Crystal, Space group, System, Functional, Remark, Result
splitting of surface-bound Ni(CH₂CHCH₂)₂ into surface-bound Ni(CH₂CHCH₂)(CH₂CHCH) and H on the Al/Ni-terminated (110) face of NiAl already carrying 6.4 CH₃ adsorbates per square nanometer, -, surface cell area 0.94 nm², RPBE//rev-vdW-DF2, "the barrier may be far too high, as the path may not begin at the reactant's lowest pose", transition-state energy referenced to the vapour-phase reactant 2.78 eV
α-cristobalite SiO₂ (101) with silanol number αOH = 4.9 nm⁻² (single silanols), -, "Si atom (in C4H13N2OSi; bonded to O and 2 N, and to O of the surface) of the adsorbed product of the step O-SiH(NMe2)2* + H2O2 → O-Si(NMe2)2(OH)* + H2O (earlier: SiH(NMe2)3 binds at O-H and loses NMe2 as HNMe2), θ = 0.61 nm⁻²", PBEsol ΔSCF on r²SCAN+rVV10 geometries, "its lab check passed, but had no case like this; the product may have lower forms", "Si 2p3/2 core-level binding energy (CLBE, from the surface's pre-adsorption vacuum level, aligned to one measured peak) 107.60 eV; Si 2p3/2 relative binding energy (substrate line set to zero) -0.80 eV"
single Ne atom on a pristine freestanding 1H-MoTe₂ monolayer, -, -, rev-vdW-DF2 on r²SCAN+rVV10 geometries, r2SCAN+rVV10 missed its lab check on the few such cases measured, Ead at the equilibrium physisorption distance (negative means bound) -0.038 eV; intrapore well energy relative to the isolated guest 5.02 eV
Ga3AlP4, P-43m, "Sn on P's site, an ordered alloy", DD-RSH-CAM, this method missed its lab check on levels, 300 K emission peak width (FWHM) for capture of a CBM electron by the 0 charge state 0.33 eV